Calculated properties

[r2SCAN] Cd2In2O5 (space group #160): hole mass (harmonic mean over directions) = 1.991 m_e
[PBEsol] Ca3PbF8 (space group #221), (001) biaxial strain, ε = +0.8% (remark: without LO-TO splitting): top optical phonon = 385 cm-1
[PBEsol] TiNb2C2 (space group #166): elastic constant C33 = 459.8 GPa, elastic constant C44 = 112.4 GPa, Drude plasma energy (mean over directions) = 2.935 eV, Drude plasma energy (in the basal plane) = 2.991 eV, Drude plasma energy (along c) = 2.820 eV, resistivity times mean free path, ρλ (mean over directions) = 25.22 10⁻¹⁶ Ω m²
[PET-OMat-S (machine-learned potential)] MoFeCoPb (space group #216): lowest optical phonon at the zone centre (negative if imaginary) = 96.84 cm⁻¹
[PBEsol] Ir2AsPO8 (space group #44) (remark: doubtful): volume = 9.9 Å³/atom
[PBEsol] RbTlS (space group P3m1): volume = 33.2 Å³/atom
[r2SCAN+SOC] ZnSbP (space group #1): calculated band gap = 0.00 eV
[r2SCAN] BaSe2S (space group #9) (remark: doubtful: it relaxed to a cell whose proportions differ from the given one's by over 8%): hole mass (harmonic mean over directions) = 0.805 m_e, shear modulus (Hill average) = 9.27 GPa, Young's modulus (Hill average) = 24.30 GPa, Poisson's ratio (Hill average) = 0.311, longitudinal speed of sound in a polycrystal = 2.903 km/s
[r2SCAN+SOC] ordered Mg0.25Cd0.75Te (space group #25): volume = 34.9 Å³/atom
[PBEsol] chalcopyrite ZnSiN2: long-wavelength refractive index (mean over directions) = 2.286, birefringence (extraordinary less ordinary index) = -0.031; vs experimental value: ZnSiN2 (Pna21): refractive index 2.179 (film, at 676.4 nm, in the basal plane, TE min guided mode, assumed to be n_x)
[rev-vdW-DF2] Sc3Ru2Tl (space group #123): density of states within about 0.2 eV of the Fermi level = 0.474 states/eV per atom
[r2SCAN+SOC] Zr3Ir2NiZnAl2 (space group #38): density of states within about 0.2 eV of the Fermi level = 0.577 states/eV per atom